First-principles data

r2SCAN+rVV10 predicts that AlPSe₂S₂ in P1 has an electron effective mass m* of 0.72 m₀.
r²SCAN predicts that V6IrGe in Pm-3 has a compression modulus of 224 GPa.
r²SCAN gives Cu₅Au₆ in Immm a compression modulus of 141 GPa.
r²SCAN predicts that ZrTaCr in Imma has a mean Bader atomic volume of zirconium of 16.0 Å^3, a mean Bader atomic volume of tantalum of 22.1 Å^3 and a mean Bader atomic volume of chromium of 17.0 Å^3.